Simulation summary

BeZn2SeTe2 in P3m1, (11-20) surface, 4.1 Å film / HSE06 / avg. NN distance r<sub>NN</sub>: 2.365 angstrom / slab thickness d between the centres of the outermost atoms: 2.822 angstrom / separation of the closest pair of atoms: 2.148 angstrom
tetragonal AuTi<sub>4</sub>Zn in No. 123, (110) surface plane, d<sub>slab</sub> = 8.5 Å / r2SCAN / avg. NN distance r<sub>NN</sub>: 2.711 angstrom / slab thickness d between the centres of the outermost atoms: 6.844 angstrom / separation of the closest pair of atoms: 2.661 angstrom
tetragonal CaCl<sub>4</sub>CsRb in No. 107, (100) surface plane, d<sub>slab</sub> = 5.3 Å / r2SCAN / avg. NN distance r<sub>NN</sub>: 2.870 angstrom / slab thickness d between the centres of the outermost atoms: 3.290 angstrom / separation of the closest pair of atoms: 2.654 angstrom
MgPd2Ga in Fm-3m, (110) surface, 6.5 Å film / r2SCAN / avg. NN distance r<sub>NN</sub>: 2.617 angstrom / slab thickness d between the centres of the outermost atoms: 4.845 angstrom / separation of the closest pair of atoms: 2.543 angstrom
monoclinic S<sub>3</sub>Zr<sub>2</sub> in No. 12, (010) surface plane, d<sub>slab</sub> = 16.1 Å / r2SCAN / avg. NN distance r<sub>NN</sub>: 2.516 angstrom / slab thickness d between the centres of the outermost atoms: 14.64 angstrom / separation of the closest pair of atoms: 2.452 angstrom
tetragonal Al<sub>5</sub>Ni<sub>2</sub>RuTi<sub>2</sub> in No. 123, (101) surface plane, d<sub>slab</sub> = 11.4 Å / r2SCAN / avg. NN distance r<sub>NN</sub>: 2.540 angstrom / slab thickness d between the centres of the outermost atoms: 10.87 angstrom / separation of the closest pair of atoms: 2.371 angstrom
orthorhombic CoITe in No. 59, two-dimensional crystal, 1-layer / r2SCAN+rVV10 / avg. NN distance r<sub>NN</sub>: 2.549 angstrom / separation of the outermost nuclei along the surface normal: 5.873 angstrom / unit-cell edge length a: 3.758 angstrom / b-axis lattice constant: 5.026 angstrom
Ti5In6 in Immm, (001) surface, 19.8 Å film / r2SCAN / avg. NN distance r<sub>NN</sub>: 2.847 angstrom / slab thickness d between the centres of the outermost atoms: 18.48 angstrom / separation of the closest pair of atoms: 2.797 angstrom
tetragonal Al<sub>5</sub>Co<sub>2</sub>Ta in No. 139, (100) surface plane, d<sub>slab</sub> = 7.8 Å / r2SCAN / avg. NN distance r<sub>NN</sub>: 2.455 angstrom / slab thickness d between the centres of the outermost atoms: 5.987 angstrom / separation of the closest pair of atoms: 2.332 angstrom
orthorhombic dibarium silicide (Ba<sub>2</sub>Si) in No. 62, (010) surface plane, d<sub>slab</sub> = 13.2 Å / r2SCAN / avg. NN distance r<sub>NN</sub>: 3.258 angstrom / slab thickness d between the centres of the outermost atoms: 11.90 angstrom / separation of the closest pair of atoms: 3.193 angstrom
hexagonal Ir<sub>3</sub>V in No. 194, (0001) surface plane, d<sub>slab</sub> = 6.5 Å / r2SCAN / avg. NN distance r<sub>NN</sub>: 2.587 angstrom / slab thickness d between the centres of the outermost atoms: 4.226 angstrom / separation of the closest pair of atoms: 2.569 angstrom
tetragonal ordered ZnS<sub>0.4</sub>Te<sub>0.6</sub> in No. 119, (100) surface plane, d<sub>slab</sub> = 6.2 Å / HSE06 / avg. NN distance r<sub>NN</sub>: 2.460 angstrom / separation of the closest pair of atoms: 2.306 angstrom
Sr3SiO in Pnma, (100) surface, 3.5 Å film / HSE06 / avg. NN distance r<sub>NN</sub>: 2.569 angstrom / slab thickness d between the centres of the outermost atoms: 2.148 angstrom / separation of the closest pair of atoms: 2.408 angstrom
hexagonal GaPtSr in No. 187, (11-20) surface plane, d<sub>slab</sub> = 10.8 Å / r2SCAN / avg. NN distance r<sub>NN</sub>: 2.710 angstrom / slab thickness d between the centres of the outermost atoms: 8.681 angstrom / separation of the closest pair of atoms: 2.405 angstrom
orthorhombic BiO<sub>5</sub>RbSr<sub>2</sub> in No. 71, (100) surface plane, d<sub>slab</sub> = 8.5 Å / HSE06 / avg. NN distance r<sub>NN</sub>: 2.251 angstrom / slab thickness d between the centres of the outermost atoms: 6.661 angstrom / separation of the closest pair of atoms: 2.056 angstrom
Cs2MnBr6 in Fm-3m, (111) surface, 12.2 Å film / HSE06 / avg. NN distance r<sub>NN</sub>: 2.763 angstrom / slab thickness d between the centres of the outermost atoms: 9.171 angstrom / separation of the closest pair of atoms: 2.461 angstrom
MnRhP in Pnma, (001) surface, 10.5 Å film / PBEsol / avg. NN distance r<sub>NN</sub>: 2.318 angstrom / slab thickness d between the centres of the outermost atoms: 9.088 angstrom / separation of the closest pair of atoms: 2.245 angstrom
CoPt, (10-10)-oriented slab, t ≈ 9 Å, outermost Pt atoms replaced with Ni / PBEsol / avg. NN distance r<sub>NN</sub>: 2.466 angstrom / separation of the outermost nuclei along the surface normal: 7.018 angstrom / nearest-neighbor distance between a substituted site and the rest of the film: 2.475 angstrom
monoclinic AlCu<sub>2</sub>Pt in No. 12, (010) surface plane, d<sub>slab</sub> = 4.2 Å / r2SCAN / avg. NN distance r<sub>NN</sub>: 2.523 angstrom / slab thickness d between the centres of the outermost atoms: 2.736 angstrom / separation of the closest pair of atoms: 2.505 angstrom
Mg6InBi5 in P-1, (010) surface, 13.1 Å film / PBEsol / avg. NN distance r<sub>NN</sub>: 3.008 angstrom / slab thickness d between the centres of the outermost atoms: 11.56 angstrom / separation of the closest pair of atoms: 2.966 angstrom
AgPt<sub>2</sub>, (11-20)-oriented slab, ≈12-Å-thick layer, film plane {110} in the underlying cubic frame, outermost Ag exchanged for Li / PBEsol / avg. NN distance r<sub>NN</sub>: 2.684 angstrom / separation of the outermost nuclei along the surface normal: 11.37 angstrom / nearest-neighbor distance between a substituted site and the rest of the film: 2.747 angstrom
La2NiSn4 in Amm2, (010) surface, 9.0 Å film / PBEsol / avg. NN distance r<sub>NN</sub>: 2.774 angstrom / slab thickness d between the centres of the outermost atoms: 7.328 angstrom / separation of the closest pair of atoms: 2.422 angstrom
trigonal CuZn<sub>6</sub>Zr<sub>2</sub> in No. 164, (0001) surface plane, d<sub>slab</sub> = 11.0 Å / r2SCAN / avg. NN distance r<sub>NN</sub>: 2.544 angstrom / slab thickness d between the centres of the outermost atoms: 9.217 angstrom / separation of the closest pair of atoms: 2.441 angstrom
tetragonal cobalt distannide (CoSn<sub>2</sub>) in No. 140, (100) surface plane, d<sub>slab</sub> = 9.4 Å / r2SCAN / avg. NN distance r<sub>NN</sub>: 2.563 angstrom / slab thickness d between the centres of the outermost atoms: 8.428 angstrom / separation of the closest pair of atoms: 2.525 angstrom
rhombohedral AlFeMnMoV in No. 160, (11-20) surface plane, d<sub>slab</sub> = 6.1 Å / r2SCAN / avg. NN distance r<sub>NN</sub>: 2.382 angstrom / slab thickness d between the centres of the outermost atoms: 4.469 angstrom / separation of the closest pair of atoms: 2.318 angstrom
trigonal F<sub>6</sub>GeLiRb in No. 149, (11-20) surface plane, d<sub>slab</sub> = 5.2 Å / r2SCAN / avg. NN distance r<sub>NN</sub>: 1.926 angstrom / slab thickness d between the centres of the outermost atoms: 5.943 angstrom / separation of the closest pair of atoms: 1.720 angstrom
tetragonal CuHf<sub>4</sub>P in No. 124, (101) surface plane, d<sub>slab</sub> = 6.0 Å / r2SCAN / avg. NN distance r<sub>NN</sub>: 2.642 angstrom / slab thickness d between the centres of the outermost atoms: 4.548 angstrom / separation of the closest pair of atoms: 2.565 angstrom
Cd2Zn3S2Te3 in R3m, (11-20) surface, 4.2 Å film / HSE06 / avg. NN distance r<sub>NN</sub>: 2.464 angstrom / slab thickness d between the centres of the outermost atoms: 3.071 angstrom / separation of the closest pair of atoms: 2.264 angstrom
InMgPt, (100)-oriented slab, t ≈ 14 Å, outermost In atoms replaced with Sn / PBEsol / avg. NN distance r<sub>NN</sub>: 2.734 angstrom / separation of the outermost nuclei along the surface normal: 12.47 angstrom / nearest-neighbor distance between a substituted site and the rest of the film: 2.738 angstrom
trigonal INaO<sub>6</sub>Pd in No. 149, (11-20) surface plane, d<sub>slab</sub> = 10.3 Å / r2SCAN / avg. NN distance r<sub>NN</sub>: 1.923 angstrom / slab thickness d between the centres of the outermost atoms: 9.982 angstrom / separation of the closest pair of atoms: 1.779 angstrom
tetragonal TiZnZr<sub>4</sub> in No. 123, (101) surface plane, d<sub>slab</sub> = 9.0 Å / r2SCAN / avg. NN distance r<sub>NN</sub>: 2.965 angstrom / slab thickness d between the centres of the outermost atoms: 7.988 angstrom / separation of the closest pair of atoms: 2.912 angstrom
rhombohedral La<sub>2</sub>PPd<sub>6</sub> in No. 166, (0001) surface plane, d<sub>slab</sub> = 22.6 Å / r2SCAN / avg. NN distance r<sub>NN</sub>: 2.527 angstrom / slab thickness d between the centres of the outermost atoms: 20.18 angstrom / separation of the closest pair of atoms: 2.386 angstrom